Formula & System & Theory & Bond distance R(Ir–H) [Å] & Smallest bonded Ir–Ir distance [Å] & Longest Ir–Ir bond length [Å] \\
\hline
bare Ir(111) & surface Ir atom (bonded to H and 9 Ir; 0.1 Å above the adsorbate-free surface's top heavy atom) beside adsorbed atomic H, coverage 0.98 per nm² & r2SCAN+rVV10 & 1.59 & 2.72 & 2.73 \\